First-principles data

Q: What does r²SCAN+rVV10 give for the lithium copper selenide Li<sub>3</sub>Cu<sub>8</sub>Se<sub>8</sub> [P4/mmm]?
A: The theoretical density is 5.32 g cm⁻³, the formation energy ΔE<sub>cp</sub> relative to the most competing phases is 98 meV/atom, the cohesive energy per atom is 3.51 eV atom⁻¹ and the N(E<sub>F</sub>) is 0.50 per eV per atom.